Calculated properties

Compound; Case; Theory; Remark; Thermochemical threshold at 0 K [eV]
gas-phase ion-pair formation e⁻ + SiMe3(OMe) → SiMe2(OMe)⁺ + CH3⁻ + e⁻; -; PBE0-D3(BJ)//ωB97X-D3(BJ); not checked against measurements; 9.93
the gas-phase dissociative ionization e⁻ + GeI3 → GeI2 + I⁺ + 2 e⁻; -; r2SCAN-D4//ωB97X-D3(BJ); not checked against measurements; 11.62
gas-phase DEA reaction CuHCl + e⁻ → CuCl⁻ + H; -; r2SCAN-D4//ωB97X-D3(BJ); not checked against measurements; 0.14
dissociative ionization of gaseous RhH(CO)4 by electron impact to give RhH(CO)3 + CO⁺ + 2 e⁻; -; ωB97M-V//ωB97X-D3(BJ); not checked against measurements; 14.88
the gas-phase dissociative electron attachment e⁻ + SiMe2(OSiMe3)2 → SiMe2(OSiMe3)⁻ + OSiMe3; parent molecule: octamethyltrisiloxane; PBE0-D3(BJ)//ωB97X-D3(BJ); not checked against measurements; 4.90
gas-phase dissociative ionization e⁻ + HfMeF2 → HfMeF⁺ + F + 2 e⁻; -; PBE0-D3(BJ)//ωB97X-D3(BJ); not checked against measurements; 13.60
gas-phase dissociative ionization e⁻ + SiH2(NsBu2) → SiH(NsBu2)⁺ + H + 2 e⁻; -; r2SCAN-D4//ωB97X-D3(BJ); not checked against measurements; 9.57
gas-phase ion-pair formation e⁻ + AlBr3(OMe2) → AlBr2(OMe2)⁺ + Br⁻ + e⁻; -; r2SCAN-D4//ωB97X-D3(BJ); not checked against measurements; 7.09
the gas-phase dissociative electron attachment e⁻ + GeBr2I2 → GeBr2I + I⁻; -; B2GP-PLYP-D3(BJ)//ωB97X-D3(BJ); not checked against measurements; -0.51
dissociative (e,2e) reaction of gas-phase CF2BrCF2Br leading to neutral CF2BrCF2 and the Br⁺ ion; parent molecule: 1,2-dibromotetrafluoroethane; r2SCAN-D4//ωB97X-D3(BJ); -; 14.56
Pd⁺ + O + 2e⁻ channel of gas-phase PdO electron ionization; -; ωB97M-V//ωB97X-D3(BJ); "not checked against measurements; includes a large, rough spin-orbit shift"; 10.43
the gas-phase dissociative ionization e⁻ + IrCp(NMe3) → Ir(NMe3)⁺ (rearranged) + Cp + 2 e⁻; -; PBE0-D3(BJ)//ωB97X-D3(BJ); not checked against measurements; 9.31